DFT results

rev-vdW-DF2 run on a single S adatom on bare β-Si3N4(0001) (remark: the same calculation in r2SCAN+rVV10 missed its lab check on barriers; a lower site may have been missed; the adatom is metastable, as it's lower once it enters or rearranges the surface; it may sink or react before it hops; the surface is metastable, as it has a lower form) finished: hopping diffusion barrier in the easiest direction = 1.409 eV
PBEsol + Landauer transport run on Ti_Al defect at the Σ9 (221)[1-10] symmetric tilt GB in CsCl-type RuAl, solute coverage 1.25 atoms/nm² (remark: the same calculation in r2SCAN missed its lab check on pure metals' clean boundaries; the solute hardly binds there; the solute's site lies off the boundary plane; may not be converged) finished: specific resistance added to the clean boundary's = 0.088 fΩ m², specific resistance = 0.907 fΩ m², mean electron reflection probability = 55.5 %, Landauer conductance per area = 0.6124 ×10¹⁵ S/m²
RPBE ΔSCF on r2SCAN+rVV10 geometries run on adsorbate-free Ir(111), C atom (in C2CoNO3; bonded to O and Co, and to Ir of the surface) of reacted Co(CO)3(NO) (split into C2CoNO3 (on Ir) and CO (on Ir)), θ = 0.98 nm⁻² (remark: its lab check passed, but had no case like this; other products may be lower) finished: core-level C 1s binding energy (from the Fermi level, calibrated to one measured line) = 285.46 eV
r2SCAN+rVV10 run on initially bare α-MoO3(010), after replacing 7.0 O per nm² by S, 1.29 nm² supercell (remark: the slab may be too thin) finished: mean Bader charge (added S bonded to 1 Mo) = -0.42 e, mean S-Mo bond length (added S bonded to 1 Mo) = 2.114 Å
r2SCAN+rVV10 on r2SCAN geometries run on Al2O3 (R-3c), cleavage through a sheet of Sc on Al sites in the (01-12) plane, corundum-type structure, 2.05 Sc per nm² or 1 per 2 primitive cells of the plane, neutral cell, cut between atomic planes 1.35 Å apart, with O outermost on both sides (remark: not checked against measurements; may depend on the slab's thickness) finished: change in the relaxed work of separation per Sc atom (its segregation energy from the crystal to the new surface, negative if it embrittles) = -1.02 eV, relative change in the relaxed work of separation (from the pure crystal's) = -7.6 %, relaxed work of separation (both faces together) = 4.06 J/m²
DD-r2SCAN run on MgO (Fm-3m), Re dopant on a Mg site, total magnetic moment 3 μB for q = +2 and 2 μB for q = +1 (remark: such values missed their lab check) finished: vertical emission energy if radiative (electron capture at charge +2) = 2.61 eV, vertical photoionization energy (electron release from charge +1) = 5.19 eV, vertical emission energy if radiative (hole capture at charge +1) = 3.43 eV, vertical photoionization energy (hole release from charge +2) = 6.01 eV
r2SCAN run on Nb4N3 (I4/mmm), Cl bound to the N vacancy, most stable N vacancy site, Cl with 6 Nb and 8 N neighbors finished: shortest Cl-Nb distance = 2.46 Å, shortest Cl-N distance = 3.07 Å, distance of Cl from the nearest ideal N site (a vacated one) = 0.00 Å
r2SCAN run on zinc interstitial in amorphous La2Si2O7, defect charge 0, energetically preferred site of each cell, arithmetic mean over cells (remark: not checked against measurements; a learned potential made the glass) finished: solution energy (against bulk Zn) = 1.67 eV, solution energy (against a free Zn atom) = 0.20 eV